DFT results

compound & case & method & remark & barrier height referenced to the adsorbed state [eV] & transition-state energy relative to the separated reactants [eV] & activation energy of the reverse reaction starting from the adsorbed products [eV] & overall kinetic barrier for reaction and desorption (largest cumulative climb between any state and a later one) [eV] \\
\hline
low-cristobalite SiO2(101) with 4.9 single silanol groups per square nanometre & reaction O-Ni(acac)* + H2S → O-Ni(SH)* + Hacac (co-reactant's ligand exchange; following O-H* + Ni(acac)2 → O-Ni(acac)* + Hacac; the grafted Ni is bonded to one O and one OH of the surface), in-plane supercell area 1.63 nm² & HSE06-D3(BJ)//r2SCAN+rVV10 & r2SCAN+rVV10 missed its lab check on barriers & 0.40 & -0.13 & 0.16 & 1.33 \\